Calculated properties

We ran PBE+D3(BJ) on monoclinic ordered WSe0.25Te1.75 in No. 6 and found that its shortest Se–X distance (X in the first shell) is 2.635 Å and its longest Se bond length in the first coordination shell is 2.691 Å.
We ran PBE+D3(BJ) on monoclinic NbWS3Se in No. 12 and found that its shortest Se–X distance (X in the first shell) is 2.545 Å and its longest Se bond length in the first coordination shell is 2.573 Å.
We ran PBE+D3(BJ) on TaPt3Se8 in P2/m and found that its shortest Se–X distance (X in the first shell) is 2.515 Å and its longest Se bond length in the first coordination shell is 2.609 Å.
We ran PBE+D3(BJ) on W4S3Se5 in Cm and found that its shortest Se–X distance (X in the first shell) is 2.525 Å and its longest Se bond length in the first coordination shell is 2.542 Å.
When monoclinic ordered GeSe0.5Te0.5 in No. 8 is calculated with r2SCAN, the shortest Se–X distance (X in the first shell) is 2.609 Å and the longest Se bond length in the first coordination shell is 3.243 Å.
We ran PBE on monoclinic K2FeCoSe4 in No. 5 and found that its shortest Se–X distance (X in the first shell) is 2.323 Å and its longest Se bond length in the first coordination shell is 2.333 Å.
When monoclinic InGaSSe in No. 6 is calculated with PBE+D3(BJ), the shortest Se–X distance (X in the first shell) is 2.488 Å and the longest Se bond length in the first coordination shell is 2.622 Å.
When BiSb3Se2Te4 in Cm is calculated with PBEsol, the shortest Se–X distance (X in the first shell) is 2.817 Å and the longest Se bond length in the first coordination shell is 3.091 Å.
We ran rev-vdW-DF2 on monoclinic Ge4S2SeTe in No. 6 and found that its shortest Se–X distance (X in the first shell) is 2.603 Å and its longest Se bond length in the first coordination shell is 2.613 Å.
When HfZrSe4 in P21/m is calculated with r2SCAN, the shortest Se–X distance (X in the first shell) is 2.664 Å and the longest Se bond length in the first coordination shell is 3.043 Å.
We ran PBEsol on monoclinic Cd3S2Se in No. 12 and found that its shortest Se–X distance (X in the first shell) is 2.677 Å and its longest Se bond length in the first coordination shell is 2.894 Å.
We ran r2SCAN+D3(BJ) on monoclinic Zr2TiSSe5 in No. 8 and found that its shortest Se–X distance (X in the first shell) is 2.577 Å and its longest Se bond length in the first coordination shell is 2.692 Å.
We ran PBE+D3(BJ) on monoclinic Bi2Sb2Se3Te3 in No. 8 and found that its shortest Se–X distance (X in the first shell) is 2.789 Å and its longest Se bond length in the first coordination shell is 2.892 Å.
We ran PBEsol on monoclinic TeSe5 in No. 5 and found that its shortest Se–X distance (X in the first shell) is 2.437 Å and its longest Se bond length in the first coordination shell is 2.661 Å.